Computed values

## In3Al2N5 in R3m, #160, in the In3Ga2N5 lattice
hybrid DFT (HSE06) results
calculated minimum direct band gap: 1.287 eV
lab value: Al0.40In0.60N (alloy, P63mc): optical gap = 2.3 eV (film, 298 K, apparent gap, high residual carrier concentration, optical transmittance)

## wurtzite SiGe, (0001) plane strained biaxially by -2.4%, remaining dimensions unchanged
PET-OMat-S (machine-learned potential) results
strain-induced change in total energy: 15.76 meV/atom
direction-averaged in-plane stress σ_ip (positive for tension): -5.058 GPa

## TiSO5 in Pnma, +1.6% biaxial strain in the (001) plane, other dimensions held
DFT (r2SCAN) results
calculated minimum direct band gap: 2.528 eV

## NbP in I4_1md, #109
DFT-PBEsol results
crystal density: 6.621 g cm⁻³
mean nearest-neighbour distance: 2.517 Å
lattice parameter a: 3.319 Å
length of lattice vector c: 11.28 Å
⟨d_NN⟩ (Nb site, 6-fold coordination): 2.521 Å
lab value: density = 6.5 g/cm³ (tetragonal, 298 K), a = 3.334, c = 11.378 Å (β, NbAs type)

## PbSc2B2S7 in R32, #155
mBJ results
electron effective mass m*: 2.46 mₑ

## In2Ga2Al3P7 in I-4m2, #119, under uniaxial strain of -1% in the [001] direction
DFT (LDA) results
electron effective mass m*: 0.33 mₑ

## W2Mo2Se7Te in Pm, #6
PBE+D3(BJ) results
formation enthalpy: -0.55 eV per atom

## Ba2ZrTiO6 in P4mm, #99, ε = +2% along [100], all other strain components zero
DFT (LDA) results
remark: without LO-TO splitting
highest optical phonon frequency at Γ: 743 cm-1

## Pb4S3Se in I4/mmm, #139
DFT-PBE results
remark: doubtful: the gap is so narrow that the bands may be inverted
electron effective mass m*: 0.15 mₑ

## Hf5ZrCN5 in P3m1, #156, under 8 GPa pressure
DFT-PBE results
electronic density of states near the Fermi level (within about 0.4 eV): 0.278 states/eV per atom

## PdNiGeSi in Pmn2_1, #31, under biaxial strain of -0.5% in the (100) plane
PET-OMat-S (machine-learned potential) results
mean atomic volume: 14.4 Å³ per atom

## CoPd3 in P6_3/mmc, #194
DFT (LDA) results
electronic density of states near the Fermi level (within about 0.2 eV): 1.484 states/eV per atom
spin polarization near the Fermi level: -75.08 %
largest atomic spin magnetic moment: 2.048 μ_B
lab value: CoPd3 (phase not stated): ordered moment = 2 μB (for Co, neutron diffraction)